Crystal & Symmetry & Case & Method & Remark & Result \\
\hline
RuRh2Ga3 & P-3m1 & (10-10) surface, 11.0 Å film & HSE06 & doubtful: it includes the strain energy of another functional's geometry & E_surf 2.17 J/m2 \\
ordered Cu2Si0.75Ge0.25 & I4mm & - & HSE06 & - & calculated energy band gap 0.00 eV \\
Hf4Rh3Zn & I4/mmm & (100) surface plane, 11.6-Å-thick slab & HSE06 & - & calculated energy band gap 0.00 eV \\
TaW3 & P4/mmm & Sc substituting for Ta, 1 in 8 & N12 & - & density of states N(E) averaged over approximately E_F ± 0.4 eV 0.495 states/eV per atom \\
LaPtAuSi2 & P4/nmm & (100) surface plane, 12.9-Å-thick slab & GGA-PBEsol & - & density of states N(E) averaged over approximately E_F ± 0.2 eV 0.488 states/eV per atom \\
ordered Mg0.5Zn0.5S & Pmn21 & - & GGA-PBEsol & - & volume 20.8 Å^3/atom \\
ZrCuGe & I4/mmm & - & HISS & - & K_0 140 GPa \\
TaNiGe & P-62m & neutral Ta-on-Ni antisite, 27-atom cell & r²SCAN & - & mean outward relaxation of the nearest neighbours around the defect 0.036 Å; maximum change in position of a host atom 0.205 Å \\
IrNi2Sb6 & P-31m & - & r²SCAN & - & a-axis length 6.672 Å; c 5.040 Å; crystal density 8.889 g/cm^3; average nearest-neighbor distance ⟨d_NN⟩ 2.542 Å; shortest nearest-neighbor distance 2.529 Å \\
Sn3Te2S4 & - & nanosheet & r²SCAN & - & electron affinity χ 5.15 eV \\
VPd & - & (001)-oriented film, ca. 12 Å thick, outermost palladium exchanged for cobalt & HSE03 & - & density of states N(E) averaged over approximately E_F ± 0.2 eV 1.078 states/eV per atom \\
ScHfP2 & R-3m & - & GGA-PBEsol & without LO-TO splitting & top zone-centre optical mode 361 cm⁻¹ \\
YCoSn & Pnma & - & HSE06 & doubtful: it includes the strain energy of another functional's geometry & formation energy -0.36 eV atom⁻¹ \\
MgGa3 & Pm-3m & Pb substituting for Ga, 1 in 24 & N12 & doubtful & density of states N(E) averaged over approximately E_F ± 0.4 eV 0.400 states/eV per atom \\
MgIn6Sn2 & P-3m1 & (11-20) surface plane, 5.2-Å-thick slab & HSE06 & doubtful & E_vac − E_F 4.23 eV \\
Nb8Fe2PdSb4 & C2 & Ti(Nb) defect, 1 out of 16 & r²SCAN & - & density of states N(E) averaged over approximately E_F ± 0.4 eV 0.701 states/eV per atom \\
Ag2GeTe3 & Cmc21 & - & GGA-PBEsol & - & K_0 47 GPa \\
Y3Pd3Ag2 & P63/mcm & neutral Ag vacancy, 32-atom cell & HSE06 & - & density of states N(E) averaged over approximately E_F ± 0.4 eV 0.488 states/eV per atom \\
Zr4Co & Ibam & (010) surface plane, 6.3-Å-thick slab & N12 & - & E_vac − E_F 3.31 eV \\
Co2Pd2Ni & R3m & (11-20) surface plane, 5.2-Å-thick slab & GGA-PBEsol & - & calculated energy band gap 0.00 eV \\
In3Al2NP4 & Cm & In(i)^0 defect, 30-atom supercell & r²SCAN & - & total spin moment m_s of the cell 1 μ_B \\
K2SnHfSe4 & P2/m & - & HSE06 & - & calculated max. energy gap near E_F 0.564 eV; calculated E_gap (HOMO-LUMO) 0.564 eV \\
HfZr2Zn3 & P4/mmm & - & GGA-PBEsol & - & elastic constant C33 157.2 GPa; elastic constant C44 81.97 GPa; Poisson's ratio ν_H in the Hill approximation 0.312; longitudinal wave velocity of the polycrystalline aggregate 4.681 km/s; polycrystalline transverse sound velocity 2.447 km/s; θ_D from elastic constants 313.0 K \\
Co2AlGe & P4/mmm & In(Ge) defect, 1 out of 8 & GGA-PBEsol & doubtful: the cells may be in different spin or electronic states, so their differences needn't come from the stated change & density of states N(E) averaged over approximately E_F ± 0.4 eV 0.517 states/eV per atom \\
CdHg4Se2Te3 & F222 & - & HSE06 & - & calculated E_gap (HOMO-LUMO) 0.092 eV \\
Li6Ta6O17N & P1 & - & r²SCAN & - & calculated max. energy gap near E_F 2.936 eV; calculated E_gap (HOMO-LUMO) 1.316 eV \\
Pt2Pd5 & C2/m & Vac(Pd)^0 defect (next to 6 Pd and 6 Pt), 28-atom supercell, Pd-rich conditions & r²SCAN & - & defect formation energy 1.12 eV \\
ScPtGaAl & Cmc21 & (110) surface plane, 11.5-Å-thick slab & optB88-vdW & - & density of states N(E) averaged over approximately E_F ± 0.2 eV 0.547 states/eV per atom \\
Sc2TiRu3Si3 & Amm2 & (010) surface plane, 11.6-Å-thick slab & vdW-DF3-opt2 & - & E_vac − E_F 4.07 eV \\
Sr2NiGe & R3m & (11-20) surface, 4.2 Å film & HSE06 & - & E_vac − E_F 2.83 eV \\
Cd3ZnSSe3 & Pm & neutral Zn vacancy, 32-atom cell & GGA-PBEsol & - & calculated max. energy gap near E_F 0.909 eV; calculated E_gap (HOMO-LUMO) 0.000 eV \\
LaTa2Fe3 & P4/mmm & (101) surface, 11.6 Å film & BEEF-vdW & doubtful: it includes the strain energy of another functional's geometry & E_surf 2.31 J/m2 \\